Relaxed structures from a DFT study of interstitial Li at the threading screw (c-type) dislocation in AlN (P63mc)

They can include metastable forms and reference structures, such as a clean host or a free molecule. Learned potentials proposed many of the starting structures, and made any amorphous part.

The defect in the dipole's cell (Al336LiN336, charge -1), relaxed in r2SCAN:
673
Lattice="17.0646 -18.8737 2.4891 20.2065 18.8737 -2.4891 0 0 9.9566" pbc="T T T"
N 26.647 11.685 -1.41
N 17.378 11.678 -1.307
N 15.837 14.345 -1.261
N 20.465 11.69 -1.188
N 23.558 11.694 -1.224
N 18.918 14.403 -1.063
Al 14.23 9.899 -1.018
N 22.016 14.401 -1.024
Al 26.671 9.88 -0.871
Al 15.801 7.228 -0.823
Al 25.114 7.189 -0.759
Al 17.352 9.886 -0.754
Al 15.792 12.551 -0.796
N 20.461 17.104 -0.755
Al 23.563 9.886 -0.686
Al 25.123 12.577 -0.663
Al 17.347 4.507 -0.563
Al 18.902 7.19 -0.648
Al 22.011 7.185 -0.628
Al 20.457 9.884 -0.645
Al 18.904 12.582 -0.598
Al 22.013 12.581 -0.555
Al 20.455 4.494 -0.482
Al 23.574 4.482 -0.549
Al 17.343 15.267 -0.456
Al 20.459 15.273 -0.353
N 34.367 1.81 -0.198
N 4.914 4.507 -0.096
Al 1.804 0.884 0.119
Al 4.902 0.885 0.109
N 7.98 4.619 0.102
Al 26.521 -0.953 0.178
Al 14.109 -0.917 0.195
Al 35.958 0.881 0.181
N 31.174 1.821 0.202
N 9.335 2.081 0.181
N 32.846 4.523 0.246
Al 7.944 0.931 0.261
Al 32.791 0.88 0.36
N 9.598 7.214 0.401
Al 15.763 -3.576 0.49
Al 6.455 3.6 0.491
N 11.159 9.906 0.538
N 11.066 -4.498 0.607
Al 29.596 -1.455 0.606
N 11.158 4.512 0.59
N 29.776 -4.518 0.657
Al 11.065 1.508 0.677
N 29.715 4.525 0.676
Al 12.663 -3.523 0.827
Al 7.98 6.356 0.809
N 12.71 7.214 0.76
Al 26.592 -6.353 0.866
Al 28.058 -3.8 0.861
Al 31.315 3.57 0.948
Al 9.449 3.78 0.888
N 28.185 7.201 0.874
N 14.26 9.914 0.885
N 12.872 1.97 1.037
N 26.633 9.882 1.028
N 7.983 -4.483 1.067
N 31.405 -1.904 1.105
N 28.138 1.831 1.119
N 26.595 4.518 1.083
N 14.28 4.561 1.095
N 15.816 7.218 1.078
N 25.075 7.198 1.138
N 17.365 9.902 1.144
N 15.817 12.609 1.097
Al 11.132 -6.283 1.185
N 9.566 -1.733 1.235
Al 11.119 6.315 1.167
N 23.542 9.898 1.214
N 25.096 12.598 1.239
Al 9.573 -8.989 1.325
Al 29.738 -6.28 1.275
N 17.343 4.478 1.337
Al 29.778 6.293 1.286
N 18.901 7.183 1.251
N 21.993 7.183 1.273
Al 12.674 9.012 1.317
N 20.454 9.893 1.255
N 18.917 12.603 1.301
N 22.005 12.601 1.344
N 4.909 -4.475 1.363
N 20.439 4.473 1.42
N 23.536 4.475 1.354
N 17.383 15.31 1.436
Al 9.568 -3.615 1.521
N 6.436 -1.773 1.543
N 25.074 1.769 1.516
Al 28.185 3.649 1.52
Al 28.222 8.983 1.468
Al 14.222 11.711 1.485
N 20.467 15.301 1.545
Al 8.019 -6.299 1.56
N 15.764 1.753 1.573
N 21.98 1.769 1.647
Al 12.703 3.69 1.558
Al 26.653 6.306 1.623
Al 14.235 6.353 1.575
Al 15.785 9.016 1.627
Al 31.317 -3.613 1.653
N 3.359 -1.77 1.693
N 34.392 -1.757 1.707
N 18.873 1.771 1.654
Al 25.105 8.984 1.717
Al 26.656 11.651 1.674
Al 17.333 6.301 1.811
Al 23.555 6.287 1.844
Al 18.895 8.988 1.805
Al 22.004 8.984 1.836
Al 17.345 11.691 1.767
Al 15.78 14.401 1.778
Al 6.474 -3.609 1.931
Al 29.509 0.957 1.892
Al 15.771 3.612 1.91
Al 25.11 3.598 1.919
Al 20.446 6.29 1.904
Al 20.454 11.682 1.889
Al 23.56 11.681 1.854
N 26.435 -0.955 2.026
N 17.287 -0.927 1.979
N 20.394 -0.924 1.954
N 23.466 -0.936 1.958
N 1.801 0.924 2.02
N 4.905 0.932 2.014
Al 18.904 14.375 2.018
Al 3.365 -3.602 2.098
N 14.085 -0.972 2.115
N 7.95 0.945 2.126
N 35.952 0.93 2.075
Al 18.883 3.602 2.062
Al 21.997 3.596 2.063
Al 22.014 14.375 2.054
N 18.858 -3.612 2.245
N 21.966 -3.62 2.248
Al 7.885 -0.882 2.237
N 29.268 -0.767 2.214
Al 10.67 -0.705 2.213
Al 26.594 0.874 2.151
Al 14.134 0.952 2.184
Al 32.73 -0.976 2.348
Al 17.312 0.913 2.325
Al 20.429 0.91 2.343
Al 23.538 0.903 2.304
N 32.769 0.943 2.272
Al 20.471 17.069 2.315
N 18.868 -14.377 2.352
N 20.42 -6.3 2.427
N 15.745 -3.615 2.385
N 25.074 -3.639 2.378
Al 1.806 -0.91 2.407
Al 4.899 -0.91 2.356
Al 35.956 -0.911 2.421
N 10.978 1.011 2.442
N 6.474 3.624 2.397
N 15.747 -14.376 2.456
N 17.314 -11.688 2.529
N 20.423 -11.681 2.492
N 18.869 -8.992 2.521
N 21.974 -8.984 2.547
N 17.313 -6.298 2.488
N 23.533 -6.315 2.512
N 23.52 -11.648 2.606
N 15.766 -8.998 2.639
Al 18.852 -1.78 2.648
Al 21.942 -1.786 2.647
N 14.206 -11.67 2.711
N 25.095 -9 2.725
N 14.206 -6.335 2.694
N 12.634 -3.676 2.732
N 28.169 -3.723 2.703
Al 15.732 -1.764 2.721
Al 24.982 -1.796 2.738
Al 3.354 1.782 2.697
N 9.553 3.704 2.747
N 8.024 6.331 2.709
N 26.638 -6.335 2.764
Al 27.962 -1.864 2.848
Al 6.437 1.789 2.788
Al 34.391 1.756 2.85
N 31.312 3.717 2.835
Al 17.317 -15.296 2.906
Al 20.421 -15.295 2.874
N 12.645 -8.986 2.895
Al 20.416 -4.481 2.895
Al 18.874 -12.598 3.047
N 11.083 -11.669 3.009
Al 17.32 -4.478 2.96
Al 23.515 -4.493 2.965
Al 4.907 4.487 2.979
Al 14.21 -15.299 3.087
Al 21.969 -12.586 3.087
Al 20.422 -9.889 3.109
Al 18.875 -7.185 3.066
Al 21.968 -7.18 3.085
N 11.085 -6.299 3.086
Al 9.493 1.859 3.054
N 11.159 6.287 3.067
Al 15.773 -12.598 3.156
Al 17.33 -9.899 3.152
Al 23.511 -9.869 3.219
N 9.536 -8.984 3.223
Al 15.788 -7.203 3.196
N 29.791 -6.237 3.179
Al 14.239 -4.535 3.177
Al 26.6 -4.519 3.237
Al 7.976 4.53 3.233
N 29.739 6.311 3.186
N 12.711 8.982 3.217
Al 14.231 -9.888 3.337
Al 25.064 -7.198 3.26
Al 12.722 -1.955 3.319
Al 32.902 4.546 3.299
Al 12.675 -12.578 3.403
N 9.426 -3.72 3.39
Al 31.39 1.98 3.419
N 28.072 3.75 3.405
N 28.193 8.995 3.368
N 14.268 11.688 3.382
Al 26.636 -9.864 3.468
Al 12.68 -7.199 3.484
N 7.959 -6.326 3.46
N 12.67 3.533 3.455
N 14.249 6.28 3.469
N 26.605 6.339 3.525
Al 9.566 7.203 3.471
N 15.809 8.984 3.525
Al 11.124 -9.892 3.633
Al 28.193 -7.161 3.57
N 31.358 -3.433 3.588
N 25.082 8.998 3.617
Al 11.125 9.905 3.616
N 26.64 11.672 3.574
Al 11.102 -4.513 3.673
N 29.645 1.436 3.659
Al 11.075 4.508 3.687
Al 29.753 4.504 3.747
N 17.347 6.273 3.71
N 23.535 6.276 3.747
N 18.912 8.972 3.704
N 22.002 8.982 3.738
N 17.385 11.669 3.662
N 15.88 14.352 3.663
Al 9.569 -7.208 3.845
Al 29.729 -4.415 3.756
N 6.434 -3.573 3.84
N 10.963 -1.363 3.806
N 15.784 3.568 3.8
N 25.07 3.575 3.829
N 20.445 6.272 3.804
Al 12.663 7.203 3.849
N 20.468 11.686 3.79
N 23.556 11.698 3.755
Al 28.216 7.2 3.945
N 18.937 14.389 3.919
N 3.35 -3.572 3.998
N 26.578 0.863 4.016
N 18.883 3.575 3.96
N 21.979 3.572 3.963
Al 14.225 9.898 3.963
N 22.027 14.401 3.955
N 7.907 -0.863 4.083
Li 29.307 -0.44 4.108
N 14.123 0.871 4.098
Al 14.199 4.496 4.149
Al 26.664 9.875 4.111
Al 7.972 -4.594 4.184
Al 9.289 -2.053 4.213
N 17.304 0.88 4.218
N 20.42 0.881 4.242
N 23.517 0.872 4.206
Al 27.992 2.045 4.17
Al 26.61 4.583 4.204
Al 15.777 7.198 4.155
Al 25.091 7.214 4.224
Al 17.347 9.876 4.22
Al 15.81 12.554 4.159
N 20.511 17.103 4.217
N 1.814 -0.876 4.304
N 4.891 -0.875 4.255
N 36 -0.865 4.311
N 32.895 -0.84 4.283
Al 12.46 1.773 4.256
Al 18.889 7.185 4.328
Al 20.452 9.882 4.333
Al 23.555 9.894 4.293
Al 25.123 12.581 4.316
Al 4.909 -4.504 4.441
Al 17.315 4.497 4.412
Al 23.545 4.493 4.433
Al 21.998 7.188 4.351
Al 18.909 12.572 4.382
Al 22.014 12.582 4.423
N 18.876 -1.811 4.546
N 21.971 -1.816 4.548
Al 20.437 4.494 4.496
Al 17.373 15.261 4.514
N 15.797 -1.821 4.616
N 25.062 -1.826 4.639
N 3.384 1.811 4.597
Al 15.707 1.808 4.593
Al 25.095 1.791 4.621
Al 20.476 15.272 4.62
N 28.139 -1.918 4.712
Al 6.44 -1.807 4.681
Al 34.439 -1.802 4.736
N 6.52 1.811 4.689
Al 18.863 1.809 4.723
Al 21.985 1.804 4.725
N 34.451 1.829 4.748
N 17.315 -15.264 4.805
N 20.428 -15.263 4.774
N 20.427 -4.503 4.795
Al 3.36 -1.808 4.777
Al 31.369 -1.729 4.761
N 18.876 -12.58 4.947
N 17.323 -4.507 4.859
N 23.543 -4.515 4.866
N 9.7 1.861 4.911
N 4.939 4.498 4.882
N 14.198 -15.264 4.983
N 21.985 -12.571 4.988
N 20.431 -9.886 5.01
N 18.877 -7.197 4.966
N 21.985 -7.193 4.986
Al 20.428 -0.882 5.035
N 15.762 -12.577 5.056
N 17.326 -9.898 5.052
N 23.539 -9.877 5.118
N 15.785 -7.226 5.095
N 14.263 -4.613 5.072
N 26.67 -4.533 5.127
Al 17.34 -0.878 5.052
Al 23.521 -0.881 5.055
Al 26.672 -0.95 5.103
Al 1.825 0.885 5.097
Al 4.939 0.882 5.097
N 8.057 4.518 5.123
Al 17.31 -17.095 5.216
N 14.212 -9.874 5.236
N 25.102 -7.208 5.157
N 12.912 -2.073 5.151
Al 14.303 -0.921 5.223
Al 8.131 0.925 5.191
Al 36 0.885 5.157
N 32.904 4.609 5.198
N 12.661 -12.529 5.295
Al 18.882 -3.577 5.324
Al 21.982 -3.582 5.324
N 31.537 2.069 5.252
Al 18.873 -14.397 5.43
N 26.67 -9.881 5.367
N 12.649 -7.202 5.386
Al 32.94 0.926 5.364
N 9.609 7.197 5.369
Al 15.771 -14.399 5.534
N 11.093 -9.882 5.533
N 28.241 -7.191 5.467
Al 20.429 -6.278 5.506
Al 15.788 -3.592 5.451
Al 25.084 -3.59 5.459
Al 6.479 3.583 5.485
N 11.155 9.882 5.515
Al 17.331 -11.699 5.607
Al 20.424 -11.688 5.57
Al 18.881 -8.987 5.598
Al 21.973 -8.977 5.629
Al 17.338 -6.285 5.563
Al 23.53 -6.283 5.596
N 11.09 -4.502 5.571
N 11.178 4.507 5.58
Al 23.512 -11.668 5.694
Al 15.796 -9.001 5.72
N 9.54 -7.197 5.745
N 29.833 -4.459 5.655
Al 11.186 -1.492 5.655
Al 29.854 1.328 5.736
N 29.739 4.517 5.654
N 12.705 7.196 5.746
Al 14.239 -11.67 5.786
Al 25.078 -8.985 5.804
Al 14.267 -6.346 5.787
Al 26.635 -6.292 5.833
Al 28.173 -3.497 5.784
Al 9.581 3.535 5.808
Al 8.018 6.298 5.78
N 28.186 7.212 5.846
Al 12.799 -3.769 5.861
N 14.262 9.886 5.861
Al 12.68 -8.993 5.973
N 9.38 -1.958 6.025
N 28.046 1.92 5.997
Al 31.421 3.739 5.985
N 14.268 4.492 6.031
N 26.645 9.903 6.011
Al 11.125 -11.678 6.093
N 7.972 -4.549 6.087
N 26.614 4.539 6.105
N 15.811 7.192 6.051
N 25.079 7.208 6.123
N 17.375 9.869 6.119
N 15.858 12.528 6.06
Al 11.131 -6.301 6.151
Al 29.735 -6.252 6.244
N 12.683 1.745 6.196
Al 11.115 6.292 6.157
Al 29.777 6.304 6.25
N 18.906 7.175 6.229
N 20.46 9.888 6.234
N 23.547 9.904 6.193
N 25.108 12.609 6.215
Al 9.575 -8.993 6.301
N 4.911 -4.47 6.341
N 17.344 4.479 6.315
N 23.545 4.468 6.333
N 21.998 7.181 6.253
Al 12.674 8.995 6.295
N 18.926 12.589 6.283
N 22.014 12.602 6.323
N 20.446 4.47 6.398
Al 28.228 8.994 6.447
Al 14.233 11.679 6.45
N 17.386 15.286 6.423
Al 9.548 -3.677 6.546
N 25.115 1.733 6.524
N 15.813 1.78 6.497
Al 12.681 3.626 6.487
Al 14.23 6.307 6.529
N 20.479 15.299 6.52
Al 8.014 -6.34 6.563
N 31.633 -1.852 6.606
N 34.557 -1.779 6.633
N 6.49 -1.744 6.577
N 18.893 1.772 6.625
N 21.999 1.764 6.628
Al 28.204 3.645 6.553
Al 26.66 6.325 6.618
Al 15.787 8.993 6.599
Al 31.379 -3.687 6.685
N 3.388 -1.766 6.678
Al 25.113 8.997 6.699
Al 17.367 11.648 6.748
Al 26.68 11.685 6.652
Al 17.337 6.297 6.789
Al 23.562 6.285 6.824
Al 18.905 8.975 6.784
Al 22.011 8.983 6.815
Al 23.572 11.687 6.832
Al 15.85 14.267 6.795
Al 6.482 -3.603 6.91
N 20.434 -0.924 6.934
N 23.546 -0.936 6.948
Al 15.778 3.615 6.887
Al 25.123 3.584 6.894
Al 20.452 6.286 6.883
Al 20.465 11.677 6.868
N 26.753 -1.018 7.033
N 17.337 -0.926 6.957
N 1.829 0.926 6.999
N 4.95 0.934 6.993
Al 18.891 3.602 7.037
Al 22.006 3.593 7.044
Al 18.92 14.368 6.993
Al 22.027 14.376 7.031
N 17.335 -17.059 7.116
Al 3.374 -3.599 7.08
N 14.298 -0.934 7.087
Al 30.299 -0.627 7.125
Al 26.738 0.895 7.118
N 35.993 0.93 7.065
N 8.156 0.98 7.111
N 18.877 -3.611 7.224
N 21.986 -3.62 7.223
Al 8.121 -0.943 7.182
Al 11.57 0.731 7.178
Al 14.36 0.893 7.196
N 32.913 0.929 7.237
N 18.883 -14.376 7.331
Al 4.944 -0.907 7.339
Al 17.352 0.915 7.298
Al 20.449 0.909 7.322
Al 23.568 0.902 7.295
Al 20.49 17.062 7.304
N 15.77 -14.363 7.434
N 20.429 -6.301 7.405
N 15.77 -3.617 7.356
N 25.1 -3.641 7.353
N 11.276 -0.985 7.411
Al 1.841 -0.908 7.388
Al 33.103 -0.903 7.375
Al 36.044 -0.912 7.412
N 6.495 3.62 7.381
N 17.325 -11.684 7.507
N 20.435 -11.685 7.471
N 18.877 -8.992 7.499
N 21.984 -8.992 7.527
N 17.323 -6.3 7.464
N 23.541 -6.311 7.494
N 23.544 -11.679 7.59
N 15.775 -8.988 7.619
Al 18.886 -1.78 7.629
Al 21.988 -1.787 7.623
N 14.226 -11.642 7.686
N 25.099 -9.008 7.7
N 14.223 -6.32 7.688
N 26.653 -6.35 7.722
N 12.693 -3.69 7.72
N 28.221 -3.696 7.699
Al 15.808 -1.781 7.743
Al 25.112 -1.788 7.674
N 29.81 1.1 7.69
Al 3.381 1.784 7.672
Al 6.509 1.771 7.723
N 9.609 3.686 7.714
N 8.036 6.339 7.672
Al 17.332 -15.293 7.883
Al 20.437 -15.295 7.851
N 12.649 -8.976 7.873
Al 17.336 -4.482 7.934
Al 20.431 -4.481 7.873
Al 23.531 -4.485 7.947
Al 34.438 1.784 7.856
N 31.342 3.692 7.867
Al 14.231 -15.279 8.048
Al 18.882 -12.597 8.026
N 11.093 -11.655 7.995
Al 18.882 -7.186 8.045
Al 12.754 -1.844 8.019
Al 4.918 4.479 7.961
Al 15.783 -12.588 8.132
Al 21.98 -12.595 8.068
Al 17.336 -9.896 8.132
Al 20.429 -9.891 8.088
Al 21.976 -7.184 8.063
N 11.09 -6.272 8.052
N 29.777 -6.309 8.145
N 11.162 6.306 8.059
Al 23.523 -9.888 8.195
N 9.54 -8.966 8.202
Al 15.799 -7.197 8.183
Al 25.073 -7.203 8.229
Al 14.269 -4.518 8.204
Al 26.621 -4.535 8.165
Al 28.168 -1.953 8.241
Al 31.334 1.86 8.249
Al 8.004 4.542 8.162
N 29.741 6.3 8.15
N 12.713 8.99 8.195
Al 14.24 -9.87 8.318
Al 9.52 1.964 8.304
Al 32.921 4.527 8.313
N 28.196 8.987 8.346
Al 12.706 -12.531 8.388
Al 26.634 -9.885 8.444
N 9.579 -3.517 8.444
N 28.2 3.566 8.446
N 12.822 3.731 8.357
N 14.29 6.335 8.43
N 14.267 11.681 8.353
Al 12.683 -7.188 8.457
N 8 -6.268 8.458
N 31.444 -3.798 8.531
N 26.642 6.287 8.512
Al 9.567 7.204 8.455
N 15.82 9.001 8.501
Al 11.126 -9.877 8.614
Al 28.183 -7.193 8.551
Al 11.146 4.52 8.646
N 25.095 8.985 8.596
Al 11.123 9.894 8.596
Al 11.174 -4.493 8.67
Al 29.755 -4.525 8.727
N 29.899 -1.368 8.727
Al 29.793 4.509 8.74
N 17.361 6.282 8.691
N 23.548 6.267 8.723
N 18.916 8.977 8.686
N 22.006 8.98 8.715
Al 9.585 -7.187 8.836
N 6.465 -3.558 8.801
N 11.281 1.381 8.78
N 15.816 3.581 8.797
N 25.097 3.553 8.788
N 20.455 6.272 8.783
Al 12.68 7.215 8.815
N 18.904 3.575 8.937
N 21.999 3.57 8.942
Al 28.227 7.191 8.932
N 3.368 -3.571 8.979
N 26.718 0.827 9.027
N 14.338 0.874 9.044
Al 8.053 -4.485 9.141
N 8.129 -0.861 9.097
Al 28.404 1.755 9.122
Al 14.28 4.602 9.147
Al 31.563 -2.044 9.211
N 4.946 -0.873 9.232
N 33.001 -0.868 9.214
N 17.36 0.881 9.198
N 20.447 0.88 9.221
N 23.559 0.87 9.189
Al 12.958 2.063 9.181
Al 26.677 4.49 9.155
Al 9.796 -1.762 9.255
N 1.833 -0.879 9.287
N 36.016 -0.882 9.312
Al 4.938 -4.492 9.417
N 18.848 -1.81 9.529
N 21.949 -1.821 9.518
N 25.015 -1.854 9.558
Al 6.546 -1.8 9.596
N 15.716 -1.806 9.644
N 3.355 1.812 9.571
N 6.443 1.828 9.619
Al 15.813 1.814 9.633
Al 25.175 1.785 9.569
Al 3.394 -1.806 9.749
Al 18.9 1.81 9.709
Al 22.015 1.802 9.703
N 17.327 -15.26 9.783
N 20.44 -15.261 9.751
N 17.297 -4.498 9.837
N 20.412 -4.503 9.773
N 23.521 -4.521 9.846
Al 34.461 -1.82 9.77
N 18.877 -12.577 9.926
N 18.865 -7.193 9.946
N 12.534 -1.851 9.877
N 14.216 -15.254 9.953
N 15.765 -12.571 10.033
N 21.988 -12.577 9.968
N 17.319 -9.888 10.032
N 20.426 -9.887 9.988
N 21.974 -7.196 9.962
Al 17.302 -0.877 10.041
Al 20.411 -0.884 10.011
Al 23.498 -0.893 10.014
N 23.531 -9.886 10.092
N 15.759 -7.196 10.08
N 25.075 -7.241 10.128
N 26.581 -4.645 10.059
N 14.182 -4.511 10.094
N 27.899 -2.127 10.062
Al 17.336 -17.088 10.197
N 14.207 -9.871 10.217
N 12.665 -12.543 10.287
N 26.665 -9.886 10.347
Al 18.866 -3.577 10.302
Al 21.967 -3.583 10.304
Al 18.882 -14.394 10.408
N 12.635 -7.192 10.355
Al 25.065 -3.605 10.427
Al 15.781 -14.391 10.51
Al 20.426 -11.689 10.548
N 11.092 -9.88 10.511
N 28.223 -7.207 10.457
Al 17.325 -6.276 10.546
Al 20.421 -6.278 10.483
Al 17.331 -11.692 10.585
Al 18.876 -8.984 10.577
Al 21.969 -8.979 10.604
Al 23.519 -6.291 10.568
Al 23.515 -11.673 10.664
Al 15.785 -8.984 10.699
N 9.542 -7.189 10.732
Al 14.241 -11.67 10.77
Al 25.066 -9.003 10.781
Al 14.226 -6.291 10.759
Al 12.676 -8.983 10.951
Al 11.125 -11.679 11.066
N 17.305 -17.063 12.097
